An O atom (in C6H18N3O3Ti; bonded to 2 O) of the adsorbed product of the step O-Ti(NMe2)3* + O3 → O-Ti(NMe2)2(NMeCH2-OOOH)* (earlier: Ti(NMe2)4 binds at O-H and loses NMe2 as HNMe2) on hydroxylated anatase TiO2(001), with 4.7 terminal OH per nm² (coverage 0.78 per nm²) was studied in r2SCAN ΔSCF on r2SCAN+rVV10 geometries (remark: its lab check passed, but had no case like this; the real surface's full reconstruction is left out; the product may have lower forms), where its initial-state part of the O 1s shift (relative to the substrate's own line) equals 3.21 eV.
The etch reaction CuCl2(s) + 2 Hacnac(g) → Cu(acnac)2(g) + 2 HCl(g) (acnac = 4-iminopent-2-en-2-olate) of bulk solid CuCl<sub>2</sub> (C2/m) was studied in rev-vdW-DF2//r2SCAN+rVV10 (remark: only r2SCAN+rVV10 has a lab check's verdict), where its overall reaction energy per atom removed equals 1.34 eV.
Within r2SCAN with HSE06 band edges + a polaron self-interaction correction, Li on B's site in BN (F-43m) (remark: may be too deep; the host's gap may be too narrow) is found to have a transition level above valence band (-1/-2) of 2.22 eV and a transition level below conduction band (-1/-2) of 3.57 eV.
Within r2SCAN meta-GGA, Sc on Si's site at the Si core of the 90° Shockley partial in SiC (F-43m) (Burgers vector 1/6⟨112⟩, line along ⟨110⟩, glide plane (111), core structure: glide set, with the double-period reconstruction, one defect per 12.3 Å of line) is found to have a distance from Sc to its nearest atom (in the bulk, charge -1) of 2.10 Å and a Löwdin charge of Sc (in the bulk, charge -1) of 1.04 e.
An O atom (bonded to 4 In; 3.97 Å from the defect) at interstitial H (charge +1; as a hydroxyl; nearest metals In at 2.6 Å, In at 2.6 Å, In at 2.6 Å, In at 2.8 Å and In at 3.4 Å) in amorphous In-Zn oxide (In:Zn = 5:1) was studied in HSE06 on r2SCAN geometries (remark: such values missed their lab check; a learned potential made the glass), where its quadrupole coupling C_Q of ¹⁷O equals 1.68 MHz.
Within one-shot HSE06 on r2SCAN+rVV10 orbitals and geometries, a free-standing wurtzite (P6_3mc) ZnO(0001) slab with 7 cation layers (2×2 cell, with 2 × (OH⁻ added on the positive face and H⁺ added on the negative face), doped with 1 Be for Zn per 36 Å² cell, dopants in the middle layers) (remark: not checked against measurements) is found to have a solution energy (taking up wurtzite BeO and giving off wurtzite ZnO) of 0.762 eV per Be.
Substitutional Ta on the Zr site complexed with substitutional Ca on the Zr site in monoclinic zirconia (charge 0, spin 1/2, about C1 symmetry, nucleus: Zr with 7 O at 2.04 to 2.27 Å, 2.13 Å from the atom with the most spin) was studied in DD-PBE0 on HSE06 geometries (remark: this charge is never the stable one), where its quadrupole coupling eQVzz/h of ⁹¹Zr equals -12.1 MHz and its net spin on the atom (in its Voronoi cell) equals -0.015 electrons.
Substitutional Os on the Zn site in zincite (zinc oxide) (charge +1, spin 3/2, about Cs symmetry, nucleus: Os with 5 O at 1.96 to 2.25 Å, part of the defect and with the most spin) was studied in HSE06 hybrid DFT (remark: transition-metal guests' couplings missed their lab check; the ground state is unsure; much of the isotropic part may be the PAW potential's error; the PAW potential made test molecules' isotropic parts too large; the orbital term is left out, and may be large; the isotropic part lacks core polarization; in a test radical the isotropic part was over 25% off the all-electron value), where its principal ¹⁸⁹Os hyperfine value (smallest in size) equals 20.6 MHz, its principal ¹⁸⁹Os hyperfine value (middle in size) equals -41.8 MHz and its principal ¹⁸⁹Os hyperfine value (largest in size) equals 85.8 MHz.
Within r2SCAN+rVV10, the reaction Si-O + HCl → Si-Cl + H-O of one molecule with one Si-O bond in compacted SiO<sub>2</sub> glass (at one 1.62 Å bond picked as typical, with the attacked Si bonded to 4 O, and the leaving O to 2 Si at an angle of 139° to the bond) (remark: barely checked against measurements; the glass is a bond-switching model; probably about 0.2 eV too low, to judge by coupled cluster on molecules; the attacked bond doesn't fully break) is found to have a transition-state energy (relative to the free gas and the empty glass) of 2.17 eV and an activation barrier (from the molecule's lowest state beside the bond) of 1.46 eV.
Within r2SCAN meta-GGA, Ca on La's site next to interstitial H in rhombohedral LaAlO3 (R-3c) (charge 0) is found to have a Bader charge of O (one atom 1.9 Å from the defect's centre, the lower in value of 2 sorts there) of -1.56 e, a Bader charge of O (one atom 1.9 Å from the defect's centre, the higher in value of 2 sorts there) of -1.50 e, a Bader charge of O (one atom 2.3 Å from the defect's centre) of -1.57 e, a Bader charge of O (one atom 2.6 Å from the defect's centre) of -1.56 e, a Bader charge of Al (one atom 2.7 Å from the defect's centre) of 2.51 e and a Bader charge of O (one atom 2.7 Å from the defect's centre) of -1.56 e.
6-atom Re cluster on a free-standing MoS<sub>2</sub> monolayer with 1/16 of the top-layer S atoms removed (unreacted with the surface) was studied in rev-vdW-DF2 (remark: the same calculation in r2SCAN+rVV10 missed its lab check; the flat form isn't level), where its energy of the heaped or upright form less the flat-lying form equals -1.68 eV.
Within transition-state theory on RPBE with r2SCAN+rVV10's prefactor, Fe adatom at a close-packed Cu(100) step (remark: the same calculation in r2SCAN+rVV10 missed its lab check on barriers) is found to have a rate per path of descending the step by a hop (25 °C) of 0.059 s⁻¹, a rate per path of descending the step by a hop (100 °C) of 37 s⁻¹, a rate per path of descending the step by a hop (250 °C) of 57000 s⁻¹ and a rate per path of descending the step by a hop (400 °C) of 3.3e+06 s⁻¹.